compound & method & shortest P-Mo distance (adsorbate P, surface Mo) [Å] & internal F-P bond length of the adsorbate [Å] \\
\hline
PF2 adsorbed on Si-terminated Mo5Si3(110) & rev-vdW-DF2 & 2.35 & 1.60 \\